| Compound | Symmetry | Theory | Magnetic moment [μB per atom] |
|---|---|---|---|
| BaMn3NiP3 | P4/nmm | r2SCAN | 0.00 |
| CaPtGa | Pnma, orthorhombic | PBE | 0.00 |
| NaLiO | P213 | r2SCAN | 0.00 |
| MgW₃H₂ | C2/m, monoclinic | r2SCAN | 0.00 |
| NaMnPO₄·3H₂O | P3, trigonal | r2SCAN+U+rVV10 | 0.00 |
| Nb₄N₃H₂ | P3̄m1, trigonal | r2SCAN | 0.00 |
| RbGa₃S₅ | I2₁2₁2₁, orthorhombic | r2SCAN | 0.00 |
| CuTe₂I | P2₁/c, monoclinic | PBE | 0.00 |
| LiAlF₄ (lithium aluminum tetrafluoride) | C222₁, orthorhombic | r2SCAN | 0.00 |
| CsAgH₂ | P4/mmm, tetragonal | r2SCAN | 0.00 |
| orthorhombic bismuth orthotantalate | - | r2SCANh | 0.00 |
| VReBr6 | R-3 | r2SCAN+U | 0.00 |